First-principles data

With r²SCAN+rVV10, we obtain for the (14-50) surface of Lu3Pd4 (R-3) a surface energy of 1.51 J/m².
With r2SCAN, we obtain for the (101) surface of Ba4GeO (Cmcm) a surface energy of 0.34 J/m².
Calculations on RbScO2(110) (Pna21, #33) with r2SCAN yield a surface energy of 0.69 J/m².
Calculations on Ca2ZrO2(001) (P4/nmm, #129) with r2SCAN yield a surface energy of 0.61 J/m².
With r²SCAN+rVV10, we obtain for Mg2CdF6(211) (Pbcn, #60) a surface energy of 0.90 J/m².
Calculations on Ba2CaTe3(01-13) (P-3m1, #164) with r²SCAN+rVV10 yield a surface energy of 0.52 J/m².
With r2SCAN, we obtain for MgNb2O4(110) (Pnnm, #58) a surface energy of 1.82 J/m².
Calculations on NbNiB(150) (Cmcm, #63) (spin-paired calculation) with r2SCAN yield a surface energy of 2.93 J/m².
With r2SCAN, we obtain for olivine-type Ca2SiS4(201) (remark: perhaps lowered by a distortion) a surface energy of 0.58 J/m².
Calculations on TaW3C4(40-41) (P-6m2, #187) with r2SCAN yield a surface energy of 3.42 J/m².
With r²SCAN+rVV10, we obtain for the (103) surface of Cd14TiTe16 (P-42m) a surface energy of 0.41 J/m².
Calculations on Ba4Ga8Ge15(211) (I-42m, #121) with r2SCAN (remark: may be polar) yield a surface energy of 0.94 J/m².
With r2SCAN, we obtain for Li2SrBr4(31-1) (C2/m, #12) a surface energy of 0.19 J/m².
With r2SCAN, we obtain for MoSn16Ge15Si31As(110) (P1, #1) (remark: may be polar) a surface energy of 1.13 J/m².
Calculations on the (100) surface of TiAu12 (Im-3) with r2SCAN yield a surface energy of 1.02 J/m².
With PBEsol, we obtain for the (0001) surface of Y2CdGa3Ge (P-3m1) a surface energy of 0.69 J/m².
Calculations on the (111) surface of LuRh (Pm-3m) with r2SCAN yield a surface energy of 1.78 J/m².
With LDA, we obtain for orthorhombic MgSiN2(210) a surface energy of 2.35 J/m².
Calculations on Mo2N3(11-22) (P63/mcm, #193) with r2SCAN yield a surface energy of 1.72 J/m².
Calculations on Zn16S15(211) (I-43m, #217) with r2SCAN (remark: perhaps lowered by a distortion) yield a surface energy of 0.58 J/m².
Calculations on ordered Sn0.1Si0.9(211) (I-4, #82) with r2SCAN (remark: may be polar) yield a surface energy of 1.47 J/m².
With r2SCAN, we obtain for SrLaRu2O6(111) (Pmn21, #31) a surface energy of 1.48 J/m².
Calculations on the (211) surface of CsCl-type LuPd (Pm-3m) with r²SCAN+rVV10 yield a surface energy of 1.59 J/m².
Calculations on BaLa27As26(111) (Pm-3m, #221) with r²SCAN+rVV10 (remark: perhaps lowered by a distortion) yield a surface energy of 0.85 J/m².